Simulation summary

tetragonal NaCd2BO4 (I-42m) | HSE | formation energy per atom: -1.6 eV atom⁻¹
monoclinic Ti2Te3S3 (Pm) | r2SCAN+rVV10 | mean atomic volume: 23 Å3/atom